Computed values

With hybrid DFT (HSE06), we obtain for the neutral point defect Mo_Ag (site 1 of 2) in Ag2 Al1 Mo12 Pt1 (space group P2/m, No. 10) (32-atom supercell) a density of states within about 0.4 eV of the Fermi level of 0.529 states/eV per atom.
Calculations on the neutral point defect V_Cd in Cd1 Cu2 Yb5 (space group I4/mcm, No. 140) (32-atom supercell) with DFT (PBEsol) (remark: doubtful: the average over energy may be far from the value at the Fermi level itself, and can even change the other way) yield a density of states within about 0.4 eV of the Fermi level of 6.386 states/eV per atom.
With DFT (PBEsol), we obtain for the neutral point defect V_Mn in Hf1 Mg1 Mn1 Se4 (space group Imma, No. 74) (28-atom supercell) (remark: doubtful: the average over energy may be far from the value at the Fermi level itself, and can even change the other way) a density of states within about 0.4 eV of the Fermi level of 0.196 states/eV per atom.
With hybrid DFT (HSE06), we obtain for the neutral point defect Pd_Au in Au2 Ga1 Pd1 Sc4 (space group R3̄m, No. 166) (32-atom supercell) a density of states within about 0.4 eV of the Fermi level of 0.489 states/eV per atom.